{"formula": "Ba-Mg-Pt compound BaMg5Pt2", "sg": "Immm", "case": "(010) surface, 12.2 Å thin film", "xc": "HSE", "remark": "doubtful: it includes the strain energy of another functional's geometry", "γ_surf [J/m²]": 0.7}
{"formula": "Ti-V-W-Mn compound TiVWMn", "sg": "F-43m", "case": "Cr dopant on a Mn site, on 1 of 8 sublattice sites", "xc": "r²SCAN", "unit-cell parameter a [Å]": 6.042, "doped-site bond distance d_avg, averaged over the 8 nearest neighbours [Å]": 2.633, "ΔV/V (per-atom volumes) [%]": 0.335}
{"formula": "magnesium tin oxide MgSnO2", "sg": "Aem2", "case": "neutral native O interstitial, 32-atom cell, chemical potentials of the pure elements", "xc": "rVV10", "E_form [eV]": -0.8}
{"formula": "strontium palladium nickel arsenide Sr2PdNiAs4", "sg": "Pm", "xc": "HSE", "density of states within about 0.4 eV of the Fermi energy [states/eV per atom]": 0.282}
{"formula": "Ca-Rh-Pd compound Ca5RhPd4", "sg": "P4/mmm", "xc": "r²SCAN", "ΔHf [eV atom⁻¹]": -0.6}
{"formula": "La2RhIn8", "sg": "Cmmm", "case": "Pb substituting for In (site 1 of 3), 1 in 24", "xc": "GGA-PBEsol", "density of states within about 0.4 eV of the Fermi energy [states/eV per atom]": 0.403}
{"formula": "wurtzite LiBr (10-10) surface", "case": "14.3 Å thin film", "xc": "LDA", "remark": "doubtful: it includes the strain energy of another functional's geometry", "γ_surf [J/m²]": 0.3}
{"formula": "Mn-Co-Pd compound MnCo4Pd", "sg": "P2/m", "case": "Pt dopant on a Pd site, on 1 of 6 sublattice sites", "xc": "r²SCAN", "substitution energy E_sub [eV]": -0.5}
{"formula": "CuGaAl", "sg": "P4/nmm", "xc": "AM05", "remark": "doubtful: it includes the strain energy of another functional's geometry", "ΔHf [eV atom⁻¹]": -0.1}
{"formula": "Au-Ag compound Au7Ag2", "sg": "P-31m", "xc": "PBEsol+SOC", "density of states within about 0.2 eV of the Fermi energy [states/eV per atom]": 0.274}
{"formula": "In6Ga4AsP5Sb4", "sg": "C2", "xc": "GGA-PBEsol", "remark": "doubtful: it relaxed to a cell whose proportions differ from the given one's by over 8%", "mean atomic volume [Å³/atom]": 27}
{"formula": "YNi4Sn6", "sg": "I-42m", "xc": "GGA-PBEsol", "remark": "without LO-TO splitting", "ω_max(Γ) [cm-1]": 240}
{"formula": "ZnAl2O4 spinel", "case": "Ca dopant on a Zn site, on 1 of 8 sublattice sites", "xc": "GGA-PBEsol", "substitution energy E_sub [eV]": -2.1}
{"formula": "calcium sulfide Ca6S5", "sg": "C2/m", "case": "N dopant on a S site (site 3 of 3), on 1 of 15 sublattice sites", "xc": "LDA", "cell spin magnetic moment [μ_B]": 1, "largest atomic spin magnetic moment [μ_B]": 0.070}
{"formula": "magnesium vanadium oxide Mg3V2O8", "sg": "Cmce", "case": "H dopant on an O site (site 1 of 3), on 1 of 16 sublattice sites", "xc": "PBE0", "calculated energy separation between the highest filled and lowest empty states [eV]": 3.276, "cell spin magnetic moment [μ_B]": 1, "largest atomic spin magnetic moment [μ_B]": 0.750}
{"formula": "barium magnesium bismuth oxide Ba2MgBiO6", "sg": "Fm-3m", "case": "Ca dopant on a Mg site, on 1 of 4 sublattice sites", "xc": "GGA-PBEsol", "density of states within about 0.4 eV of the Fermi energy [states/eV per atom]": 0.717}
{"formula": "RuNi8", "sg": "I4/mmm", "xc": "HSE12s", "net magnetic moment μ [μ_B/atom]": 1.1}
{"formula": "strontium niobium oxide SrNb7O9", "sg": "P4/mmm", "case": "neutral Nb vacancy (site 2 of 3), 34-atom cell, chemical potentials of the pure elements", "xc": "optB88-vdW", "remark": "doubtful: it includes the strain energy of another functional's geometry", "E_form [eV]": 3.0}
{"formula": "scandium gallium telluride Sc2GaTe", "sg": "Cmcm", "xc": "r²SCAN", "density of states within about 0.2 eV of the Fermi energy [states/eV per atom]": 0.658}
{"formula": "CdI2-type SiS2", "sg": "P-3m1", "xc": "GGA-PBEsol", "calculated largest spacing between adjacent energy levels near the Fermi level [eV]": 1.304, "calculated energy separation between the highest filled and lowest empty states [eV]": 1.304}
{"formula": "zirconium niobium nitride Zr3NbN4", "sg": "R-3m", "case": "(11-20) surface, 6.4 Å thin film", "xc": "r2SCAN+rVV10", "WF [eV]": 3.0}
{"formula": "zirconium titanium molybdenum selenide Zr2TiMoSe8", "sg": "C2/m", "xc": "rVV10", "minimum optical phonon frequency ω_min at the Γ point (imaginary modes negative) [cm-1]": 66.15}
{"formula": "magnesium cadmium mercury sulfide MgCd2HgS4", "sg": "Pm", "case": "Sb dopant on a Mg site, on 1 of 4 sublattice sites", "xc": "r²SCAN", "unit-cell parameter a [Å]": 6.735, "unit cell dimension b [Å]": 4.251, "c-axis lattice parameter [Å]": 7.090, "doped-site bond distance d_avg, averaged over the 4 nearest neighbours [Å]": 2.648, "ΔV/V (per-atom volumes) [%]": 2.116}
{"formula": "CaFe4Al8", "sg": "I4/mmm", "case": "neutral Al vacancy (10-fold site), 26-atom cell", "xc": "r²SCAN", "density of states within about 0.4 eV of the Fermi energy [states/eV per atom]": 0.485, "spin polarisation near the Fermi level [%]": -31.48, "cell spin magnetic moment [μ_B]": 16.39, "largest atomic spin magnetic moment [μ_B]": 2.301}
{"formula": "monoclinic BaCO3", "sg": "P21/m", "xc": "HSE", "unit-cell parameter a [Å]": 4.559, "unit cell dimension b [Å]": 5.289, "c-axis lattice parameter [Å]": 7.027}
{"formula": "scandium telluride Sc3Te4", "sg": "Cmmm", "xc": "HSE12s", "density of states within about 0.4 eV of the Fermi energy [states/eV per atom]": 0.315}
{"formula": "Pd-Ni-Cu compound Pd4NiCu3", "sg": "P4/mmm", "case": "neutral Cu vacancy (site 3 of 3), 32-atom supercell", "xc": "r2SCAN+rVV10", "density of states within about 0.4 eV of the Fermi energy [states/eV per atom]": 0.717, "spin polarisation near the Fermi level [%]": -31.87, "cell spin magnetic moment [μ_B]": 6.657, "largest atomic spin magnetic moment [μ_B]": 1.207}
{"formula": "Ni3Sb2As2 (010) surface", "sg": "P21/c", "case": "15.9 Å thin film", "xc": "HSE", "density of states within about 0.2 eV of the Fermi energy [states/eV per atom]": 0.362}
{"formula": "CsCr5S8", "sg": "C2/m", "case": "neutral Cr vacancy (site 3 of 3), 28-atom cell, from the pure elements", "xc": "vdW-DF-cx", "remark": "not the ground state; doubtful: it includes the strain energy of another functional's geometry", "E_form [eV]": 2.7}
{"formula": "Rb2SnZn2Te4", "sg": "C2/m", "xc": "GGA-PBEsol", "mean atomic volume [Å³/atom]": 33}
{"formula": "RbK3Na2Li2Te4", "sg": "Fmm2", "xc": "HSE", "mean nearest-neighbour (NN) distance of rubidium for a coordination number of 9 [Å]": 3.711}
{"formula": "Sr-Pt-Cd compound SrPt2Cd4", "sg": "P42/mnm", "case": "neutral Sr vacancy, 28-atom cell, chemical potentials of the pure elements", "xc": "r2SCAN+SOC", "remark": "doubtful: it includes the strain energy of another functional's geometry", "E_form [eV]": 3.7}